Computed values

formula; symmetry; system; method; remark; ²⁷Al isotropic hyperfine coupling constant [MHz]; ²⁷Al anisotropic hyperfine constant b (A∥ = a + 2b) [MHz]
2H-AlN; -; oxygen replacing nitrogen paired with titanium replacing aluminum, charge +1, spin 1/2, about Cs symmetry, nucleus: Al with 4 N at 1.87 to 1.90 Å, 3.16 Å from the atom with the most spin, mean of 2 alike; HSE06; the isotropic part lacks core polarization; 11.5; 1.02
α-Al2O3; R-3c; Ni on Al's site, charge -1, spin 1, about C3 symmetry, nucleus: Al with 6 O at 1.86 to 1.98 Å, 3.49 Å from the atom with the most spin, mean of 3 alike; r2SCAN on HSE06 geometries; the isotropic part lacks core polarization; 0.22; 0.47